When a niobium dopant on a hafnium site neighboring a lanthanum dopant on a hafnium site in monoclinic HfO2 (charge +1, spin 1/2, about C1 symmetry, nucleus: O with 2 Hf at 2.04 to 2.09 Å, 1 O at 2.09 Å and 1 La at 2.35 Å, 2.09 Å from the atom with the most spin) is calculated with DD-PBE0 on HSE06 geometries, the isotropic ¹⁷O hyperfine constant A_iso is -54.5 MHz, the ¹⁷O anisotropic hfi parameter (A∥ − a)/2 is -77.2 MHz, the quadrupolar coupling constant χ of oxygen-17 is -7.61 MHz and the Voronoi atomic spin population ρ is 0.464 electrons.
When C on O's site next to Y on Al's site in alpha-Al2O3 (R-3c) (charge 0, spin 1, about C1 symmetry, nucleus: O with 4 Al at 1.85 to 1.97 Å, 2.65 Å from the atom with the most spin) is calculated with HSE06, the isotropic ¹⁷O hyperfine constant A_iso is -15.4 MHz, the ¹⁷O anisotropic hfi parameter (A∥ − a)/2 is -3.75 MHz, the quadrupolar coupling constant χ of oxygen-17 is 2.17 MHz, the quadrupolar asymmetry parameter ηQ is 0.44, the Voronoi atomic spin population ρ is 0.047 electrons and the spin-up minus spin-down s occupation in the atom's PAW sphere is 0.004 electrons.